Ta4SnC2As in P-6m2, +0.8% biaxial strain in the (0001) plane by HSE06 => theoretical band gap 0.00 eV
V2Ir3Zn in P4/mmm by vdW-DF2 => formation energy -0.43 eV per atom
Na2ZrSeO6 in R-3, -1% biaxial strain in the (0001) plane by HSE06 => strain normal to the (0001) plane 0.730 %
C₁₂H₁₂N₂Se₂ in P1̄ by r2SCAN+D3(BJ) => electron effective mass 2.00 electron masses
Zn₄PdPt₅ in P4/mmm by PBEsol => formation energy -0.46 eV per atom
Mo₃TaSe₆Te₂ in Cm, +1% uniaxial strain along [100] by rVV10 => volume 23.2 Å³ per atom
Al₂Co in Fm3̄m by LDA => bulk modulus 132 GPa
VO in R3̄m, started as C2/m by PBEsol => density of states within about 0.4 eV of the Fermi level 0.671 states/eV per atom, energy relative to the R-3m structure 0.71 meV/atom
GaScSi₂ in P3̄m1 by HSE06 => density of states within about 0.2 eV of the Fermi level 0.256 states/eV per atom
BiAgRbCs in P2₁/m by rSCAN (remark: doubtful: it includes the strain energy of another functional's geometry) => formation energy -0.38 eV per atom
MoCu5 in Cmmm by BEEF-vdW => volume 13.0 Å³ per atom
CoSrSb in P6₃/mmc, on the lattice of SrPdSb by SevenNet-0 (machine-learned potential) => bulk modulus 34 GPa
Fe₂RuBa₃O₉ in P3̄m1 by PBEsol => volume 12.2 Å³ per atom
SnSc₄GeSe₂ in P2/m by PET-OMAD-S (machine-learned potential) => formation energy -1.22 eV per atom
Au₃AgNi₈ in P6̄m2 by LAK => density of states within about 0.4 eV of the Fermi level 0.962 states/eV per atom, spin polarisation near the Fermi level -70.41 %, largest spin moment on one atom 1.004 μB
Ga₄MoVTa in I4̄m2 by r2SCAN (remark: doubtful: the average over energy may be far from the value at the Fermi level itself, and can even change the other way) => density of states within about 0.2 eV of the Fermi level 0.637 states/eV per atom